Calculated properties

r2SCAN+rVV10 gives Ba3SrNi in Cc an avg. Bader charge (Ba) of 0.56 e, an avg. Bader charge (Sr) of 0.16 e and an avg. Bader charge (Ni) of -1.84 e. r2SCAN with spin–orbit coupling predicts that electrons in orthorhombic Ba2SnS3F2 in Pnma has a S at carrier concentration 1e+18 cm⁻³ and T = 300 K of -519 μV K⁻¹, a S at carrier concentration 1e+19 cm⁻³ and T = 300 K of -324 μV K⁻¹, a S at carrier concentration 1e+20 cm⁻³ and T = 300 K of -150 μV K⁻¹ and a S at carrier concentration 1e+21 cm⁻³ and T = 300 K of -24 μV K⁻¹. r2SCAN with HSE06 band edges gives oxygen-site fluorine in rhombohedral LuBi3O6 in R-3 (at (0.02, 0.17, 0.87), Wyckoff 18f, defect E_form minimized over allowed chemical potentials) a defect formation energy ΔH_D,q (q = 0, E_F = E_V) of 0.68 eV. r2SCAN with spin–orbit coupling gives orthorhombic SrZnSb2 in Pnma (remark: The undoped crystal's own electrons and holes change the coefficient by 10 μV/K or more up to 10²⁰ per cm³ at 300 K, up to 10²⁰ at 600 K and up to 10²¹ at 900 K, and the second set's often at heavier doping and lower temperature too. Those values, of which some even have their sign reversed, hang on the overlap, and on giving electrons and holes the same relaxation time. r2SCAN can close a real gap) a thermoelectric power of the undoped crystal parallel to the a axis at room temperature of -27 μV K⁻¹, a thermoelectric power of the undoped crystal parallel to the a axis at 600 K of -40 μV K⁻¹, a thermoelectric power of the undoped crystal parallel to the a axis at 900 K of -38 μV K⁻¹, an intrinsic Seebeck coefficient along the b axis at room temperature of 75 μV K⁻¹, an intrinsic Seebeck coefficient along the b axis at 600 K of -21 μV K⁻¹ and an intrinsic Seebeck coefficient along the b axis at 900 K of -64 μV K⁻¹. r2SCAN+rVV10 gives monoclinic KHgBrF2 in P21/m an absolute value of the nuclear quadrupole coupling constant of mercury of 238 MHz and a highest Hg NQR frequency of 132 MHz. r2SCAN shifted to the HSE06 gap gives monoclinic Na3Cr2NpSe6 in C2/m a calculated E_onset − E_g of 0.21 eV, a lowest photon energy with direct absorption coefficient α_dir ≥ 10 μm⁻¹ of 1.44 eV, an α_dir(589 nm) of 22 per μm and a η_max of an ideal 0.5 μm thick solar cell (direct transitions only) of 26.7 %. r2SCAN with spin–orbit coupling gives monoclinic FeCo6 in C2/m a magnetic anisotropy constant K of 0.012 MJ/m³ and a MAE of 0.0008 meV per magnetic atom. r2SCAN with spin–orbit coupling gives Cs2KCrH6 in Fm-3m a magnetic anisotropy constant K of -0.015 MJ/m³ and a MAE of -0.017 meV per magnetic atom. r2SCAN+rVV10 predicts that tetragonal SrLaBi in P4/nmm has a bare plasma frequency ω_pl of 2.31 eV, a v_F,rms of 3.70 ×10⁵ m/s and a spin polarization of the current of -79 %. r2SCAN with spin–orbit coupling predicts that Na2Ca2IrO6 in C2/m has a μ_orb of Ir (spins ∥ [0.73 0 1]) of -0.028 μ_B and an Ir orbital moment for magnetization along the b axis of -0.015 μ_B. r2SCAN+rVV10 gives monoclinic GePO3F in P21/c a root-mean-square displacement of germanium atoms along a at 298 K of 0.113 Å, a square root of the b-axis mean-square displacement of Ge at 298 K of 0.123 Å, a Ge c-axis RMS displacement at 298 K of 0.111 Å, a root-mean-square displacement of phosphorus atoms along a at 298 K of 0.092 Å, a square root of the b-axis mean-square displacement of P at 298 K of 0.103 Å and a P c-axis RMS displacement at 298 K of 0.110 Å. DFT-r2SCAN gives trigonal KFeIO6 in P312 a net magnetization of 0.22 μ_B/atom. r2SCAN with spin–orbit coupling gives Fe4Pd5Pt4 in I4/m a magnetic anisotropy constant K of 1.21 MJ/m³, a MAE of 0.35 meV per magnetic atom, a magnetocrystalline anisotropy field μ₀H_A of 2.9 T, a hardness parameter κ of 1.17 and a theoretical maximum energy product of 223 kJ/m³. r2SCAN with HSE06 band edges predicts that YC2 deposited on InAlAs2(001) (remark: this method failed its lab check) has an electron barrier height of 0.52 eV and a hole barrier height of 0.84 eV. DFT-r2SCAN predicts that orthorhombic Hf7AuC5 in Cmcm has an Au-site V_zz of 33.4 ×10²¹ V/m², an Au-site field-gradient asymmetry parameter of 0.64, an absolute value of the nuclear quadrupole coupling constant of gold of 442 MHz and a highest Au NQR frequency of 236 MHz. r2SCAN+rVV10 shifted to the HSE06 gap predicts that rhombohedral FrAtBr2 in R-3m has an Abbe value of 13.